Calculated properties

crystal; space group; case; method; remark; defect formation enthalpy ΔHf [eV]
BeZnSe2; P3m1; neutral antisite Be on the Zn sublattice, 36-atom supercell, referenced to the pure elements; PW91; doubtful: it includes the strain energy of another functional's geometry; -0.3
KRbSn2O3; R-3m; neutral K-on-Rb antisite, 28-atom cell, from the pure elements; PBEsol+D3; doubtful: it includes the strain energy of another functional's geometry; 0.0
C15 yttrium dialuminide; -; neutral Y vacancy defect, supercell size: 24 atoms, chemical potential limit: Y-rich; MACE-MPA-0 (machine-learned potential); -; 2.4
Y2AlN3; R3; neutral Al vacancy defect (site 2 of 2), 24-atom supercell, referenced to the pure elements; DFT-PBE; doubtful: it includes the strain energy of another functional's geometry; 7.4